r²SCAN run on Sn-doped Σ3 (112)[1-10] symmetric tilt grain boundary of fcc Rh, A = 0.71 nm² per solute (remark: this method missed its lab check) finished: impurity segregation energy from substitutional solution in bulk rhodium, energetically most favourable site (negative if bound) = -0.31 eV